First-principles data

Within DFT (PBEsol), FeAlSi₂ (space group Cmcm, No. 63) is found to have a bulk modulus K of 163 GPa. Ca4Au5Ge3 (space group Cm) was studied in r2SCAN meta-GGA, where its bulk modulus K equals 75 GPa. TaSn₂ (space group Fddd, No. 70) was studied in DFT (PBEsol), where its bulk modulus K equals 115 GPa. Within r2SCAN+rVV10, In₂TeSe (space group P-3m1, No. 164) is found to have a bulk modulus K of 26 GPa. Within r2SCAN meta-GGA, Y₃Ru₂Au (space group P4/mmm, No. 123) is found to have a bulk modulus K of 108 GPa. TiBe4 (space group I4/mmm) was studied in r2SCAN meta-GGA, where its bulk modulus K equals 126 GPa. fergusonite-type NdTaO₄ was studied in r2SCAN+rVV10, where its bulk modulus K equals 156 GPa. Within r2SCAN meta-GGA, Zn₂AlAsS₂ (space group P3m1, No. 156) is found to have a bulk modulus K of 75 GPa. Within r2SCAN meta-GGA, YAlSiO₅ (space group Pbam, No. 55) is found to have a bulk modulus K of 214 GPa. CuCdAlTe₃ (space group I-42d, No. 122) was studied in r2SCAN+rVV10, where its bulk modulus K equals 53 GPa. Zr₁₅VSi₁₆ (space group Cm, No. 8) was studied in r2SCAN meta-GGA, where its bulk modulus K equals 144 GPa. Within r2SCAN meta-GGA, Mo₁₂CrSi₂₃ (space group P1, No. 1) is found to have a bulk modulus K of 216 GPa. TmTaC₂ (space group R-3m, No. 166) was studied in r2SCAN meta-GGA, where its bulk modulus K equals 232 GPa. HfIr₃B₄ (space group P6₃/m, No. 176) was studied in r2SCAN meta-GGA, where its bulk modulus K equals 279 GPa. Zr2CoNi (space group Fm-3m) was studied in r2SCAN meta-GGA, where its bulk modulus K equals 137 GPa. Ag₆ZnIn₃ (space group P2₁/m, No. 11) was studied in r2SCAN meta-GGA, where its bulk modulus K equals 81 GPa. Rh₄Ga₃Si (space group R3, No. 146) was studied in r2SCAN meta-GGA, where its bulk modulus K equals 193 GPa. Within r2SCAN meta-GGA, Rb₃FeS₃ (space group Cmce, No. 64) is found to have a bulk modulus K of 20 GPa. miassite (Rh₁₇S₁₅) was studied in r2SCAN meta-GGA, where its bulk modulus K equals 174 GPa. Within r2SCAN meta-GGA, LaPrAl (space group P63/mmc) is found to have a bulk modulus K of 44 GPa. Cr5Ge3C (space group P63/mcm) was studied in r2SCAN+rVV10, where its bulk modulus K equals 85 GPa. Within r2SCAN meta-GGA, Th₃InC₂ (space group P6₃/mmc, No. 194) is found to have a bulk modulus K of 88 GPa. Within r2SCAN+rVV10, Nd2NCl3 (space group Pbcn) is found to have a bulk modulus K of 45 GPa. Within r2SCAN meta-GGA, LaNiGa (space group P2₁/c, No. 14) is found to have a bulk modulus K of 65 GPa.